First-principles data

AlMo<sub>4</sub>Nb<sub>5</sub>(110) surface (space group No. 123), 4.6 Å film by r²SCAN => mean nearest-neighbour (NN) spacing 2.596 angstrom, slab thickness between the outermost nuclei 3.097 angstrom, shortest interatomic distance 2.538 angstrom
AlSc<sub>2</sub>Si<sub>2</sub> (space group No. 127), point defect V<sub>Si</sub><sup>0</sup>, 30-atom cell, from the pure elements by HSE (remark: doubtful: it includes the strain energy of another functional's geometry) => formation energy 2.03 eV
Bi<sub>3</sub>Ba<sub>7</sub>O<sub>2</sub> (space group No. 139), point defect B<sub>i</sub><sup>0</sup>, 24-atom cell, from the pure elements by MS1 (remark: doubtful: it includes the strain energy of another functional's geometry) => formation energy 1.95 eV
AlRu<sub>2</sub>Nb (space group No. 225), point defect Co<sub>Ru</sub>, 1 in 16 by GGA-PBEsol => ΔE<sub>sub</sub> 0.77 eV
V<sub>5</sub>Ta<sub>5</sub>Si<sub>6</sub> (space group No. 38), point defect Vac<sub>Ta</sub><sup>0</sup> (next to 5 Si, 6 Ta and 4 V), 32-atom cell, from the pure elements by r2SCAN+rVV10+SOC (remark: doubtful: it includes the strain energy of another functional's geometry) => formation energy 3.13 eV
In<sub>5</sub>Al<sub>7</sub>Fe<sub>9</sub> (space group No. 1) by GGA-PBEsol => ΔE<sub>f</sub> -0.09 eV/atom
Al<sub>7</sub>Rh<sub>2</sub>Ru<sub>5</sub> (space group No. 10), point defect Zn<sub>Al</sub> (site 3 of 4), 1 in 14 by r²SCAN => DOS near E<sub>F</sub> (about ±0.4 eV) 0.610 states/eV per atom
Ga<sub>3</sub>PtRu<sub>2</sub> (space group No. 123) by PBEsol+DMFT => highest long-lived on-site d-electron moment in the paramagnetic (PM) phase 0.047 μB, largest unscreened (instantaneous) d-shell local moment 1.434 μB
Pd<sub>6</sub>La<sub>2</sub>B(0001) surface (space group No. 166), 20.5 Å film by HSE => DOS near E<sub>F</sub> (about ±0.2 eV) 0.259 states/eV per atom
Y2Rh3PdIn2 (space group P3m1), neutral In-on-Pd antisite, 32-atom cell by GGA-PBEsol => DOS near E<sub>F</sub> (about ±0.4 eV) 0.594 states/eV per atom
Al<sub>4</sub>Co<sub>2</sub>Ru<sub>3</sub>Ta(010) surface (space group No. 38), 8.4 Å film by BEEF-vdW => magnetization M 0.03 μ_B/atom
MgY2Ag, (110) film, about 10 Å thick, with Cd for the outermost Ag by HSE => calculated band gap 0.00 eV